r²SCANh gives ScBiSr2O6 in Fm-3m, cubic a magnetic moment per atom of 0.00 μ_B/atom.
r2SCAN predicts that Mn2ZnS4 in Fd-3m, cubic has an E_form of -0.90 eV/atom.
r²SCAN+U predicts that CrFeO4 in Cmcm, orthorhombic has a V/N of 11.9 Å3/atom.
r2SCAN gives ScLi3O3 in P6_3/mcm, hexagonal a calculated energy band gap of 4.53 eV.
r²SCAN+U+rVV10 predicts that Mn3Tl2Cl8 in R-3m, rhombohedral has a crystallographic density Dx of 3.99 g/cc and an energy relative to competing phases of 43 meV/atom.
HSE06 gives Cs2CaGe4 in R3 an E_form of -0.25 eV/atom.
r2SCAN gives Cu2GdSi2 in I4/mmm, tetragonal a shear modulus μ of 80 GPa and a tensile modulus of 198 GPa.
PBE gives Chevrel-phase Mo6LaSe8 a crystallographic density Dx of 6.99 g/cc, an energy relative to competing phases of 25 meV/atom, a cohesive energy of the solid of 4.96 eV/atom and a N(EF) of 0.61 per eV per atom.
PBE gives ordered Cs0.2Li0.8F in C2/m, monoclinic a V/N of 13.7 Å3/atom.
r2SCAN predicts that Os2Mo3Nb3 in R32, rhombohedral has a crystallographic density Dx of 12.15 g/cc, an energy relative to competing phases of 60 meV/atom, a cohesive energy of the solid of 6.74 eV/atom and a N(EF) of 0.74 per eV per atom.
r2SCAN gives NbRb2Br6Cl in Fd-3m, cubic (spin polarization neglected) a shear modulus μ of 3 GPa and a tensile modulus of 9 GPa.
r2SCAN gives MgPb2TeO6 in C2/m, monoclinic a magnetic moment per atom of 0.00 μ_B/atom.